[SevenNet-l3i5 (machine-learned potential)] CaGa4V2 (I4/mmm), neutral point defect Va_{V}, 28-atom cell, from the pure elements: formation energy = 1.0 eV
[r²SCAN] Br2I4PtRb2 (I4/mmm), point defect S_{Br}, 1 in 8: lattice constant a = 7.940 Å, c-axis length = 10.86 Å, average distance from the dopant site to its nearest neighbor = 2.290 Å, relative change in volume per atom = -0.599 %
[GGA-PBEsol] Y2AlGaO6 (P21/c): harmonic average of the effective mass of holes over crystal directions = 1.148 m₀, mixing energy relative to YGaO3 and YAlO3 in the Pnma structure = 3.837 meV/atom
[HSE] Cu5Si (pentacopper silicide) (P-62m), (10-10) slab, 3.8 Å film: work function = 4.0 eV
[r²SCAN+SOC] Ag2SrZn (R-3m): formation enthalpy = -0.2 eV/atom
[HSE] Cd2RhYZn2 (Imm2): theoretical band gap Eg = 0.2 eV
[HISS] CuSb2Yb (P4/nmm), (101) slab, 11.7 Å film: theoretical band gap Eg = 0.0 eV
[r²SCAN+SOC] AsSc4Te4 (C2/m), (010) slab, 6.0 Å film: density of states N(E) averaged over approximately EF ± 0.2 eV = 0.444 states/eV per atom
[HSE] AgCu3Li4O8Sr4 (Pm): formation enthalpy = -1.7 eV/atom
[r²SCAN] Al3NbRh2, slab cut parallel to the (110) plane, about 8 Å thick (on the ordered crystal's own axes), with Cu for the outermost Al: density of states N(E) averaged over approximately EF ± 0.2 eV = 0.638 states/eV per atom
[GGA-PBEsol] LiNbO3-type magnesium metatitanate: GH = 84.05 GPa, E_VRH = 216.6 GPa, single-crystal elastic constant C11 = 318.5 GPa, single-crystal elastic constant C12 = 128.3 GPa
[HSE] CsCl-type ScZn, point defect Al_{Zn}, 1 in 16: density of states N(E) averaged over approximately EF ± 0.4 eV = 0.560 states/eV per atom
[SG4] CaSc2Zn9 (C2/m), (100) surface, 12.8 Å film: work function = 3.8 eV
[GGA-PBEsol] AlGd3MgS7 (P6_3), neutral point defect v_{S} (site 1 of 3), 24-atom cell: total spin moment per cell = 42 μ_B, largest local spin magnetic moment μ_spin = 6.924 μ_B
[vdW-DF3-opt2] Ag4CuS2 (R-3m), (0001) slab, 14.2 Å film: density of states N(E) averaged over approximately EF ± 0.2 eV = 0.409 states/eV per atom
[HSE] CGaMnMo (P-3m1), (11-20) slab, 7.4 Å film: density of states N(E) averaged over approximately EF ± 0.2 eV = 0.296 states/eV per atom, spin polarization ratio near the Fermi energy = 21.11 %, largest local spin magnetic moment μ_spin = 3.542 μ_B